First-principles data

Zr in place of Hf at the head-to-tail 90° domain wall on (011) in polar orthorhombic (Pca21) HfO2, a twin that exchanges b and c, by the operation (a,c,b), charge 0, defect at (0.5, 0.5, 0) of the non-polar parent's cell, one defect per 74 Å² of wall by r2SCAN+rVV10 → shortest bond of Zr (at its best place at the wall) 2.02 Å, Bader charge of Zr (at its best place at the wall) 2.68 e, shortest bond of Zr (in its preferred domain) 2.03 Å, Bader charge of Zr (in its preferred domain) 2.69 e